1. tetragonal ZnAu2Sc3 (P4/mmm): MS-PBEl formation energy -0.77 eV per atom
2. rhombohedral Cu2STe (R3m): HSE06 density of states within about 0.2 eV of the Fermi level 0.576 states/eV per atom
3. tetragonal AlCu2Ta (P4/mmm), fixed TaCo2Al cell: r2SCAN mean distance to the nearest neighbour 2.494 Å, mean distance from the Cu site to its 13 nearest neighbours 2.649 Å
4. orthorhombic SnSi11 (Pmm2): r2SCAN bulk modulus 91 GPa
5. tetragonal In4AuCuSc6 (I4/mmm): r2SCAN density of states within about 0.4 eV of the Fermi level 0.737 states/eV per atom, highest zone-centre vibration of the computed cell 247.4 cm⁻¹, energy of mixing from Sc3AuIn2 and Sc3CuIn2 in the P4/mmm structure 3.083 meV/atom
6. orthorhombic In3Al3Mg2 (C222): PET-OMat-S (machine-learned potential) formation energy 0.06 eV per atom
7. trigonal B6P2AsSb3 (P3m1): HSE06 volume 15.0 Å³ per atom
8. trigonal ZnScRbBr6 (P312): MACE-MPA-0 (machine-learned potential) elastic constant C44 4.06 GPa, Poisson's ratio (Hill average) 0.317, longitudinal speed of sound in a polycrystal 2.423 km/s, transverse speed of sound in a polycrystal 1.255 km/s, elastic Debye temperature 126.2 K
9. monoclinic La3NOSeS (Cm): r2SCAN mean electron effective mass 0.94 electron masses
10. orthorhombic Zn2Mg3Se2Te3 (Imm2), fixed Cd3Zn2Se2Te3 cell: HSE12s computed smallest direct gap 2.513 eV
11. tetragonal ZrSnSe4 (I-4): PET-OMat-S (machine-learned potential) shear modulus (Hill average) 5.21 GPa, Young's modulus (Hill average) 13.00 GPa, elastic constant C11 13.58 GPa, elastic constant C12 2.01 GPa, elastic constant C13 9.01 GPa, elastic constant C33 18.56 GPa
12. rhombohedral Nb3TiTa2 (R-3m): r2SCAN density of states within about 0.2 eV of the Fermi level 1.049 states/eV per atom